Simulation summary

Ti4CrAlC2 in P-6m2, Mg atom occupying a Ti lattice site (site 1 of 2), 6.25% Mg-doped by HSE06 → density of states within about 0.4 eV of the Fermi energy 0.355 states/eV per atom, spin polarization around the Fermi energy 31.78 %, total spin moment ms of the cell 15.39 Bohr magnetons, maximum local spin moment 4.240 Bohr magnetons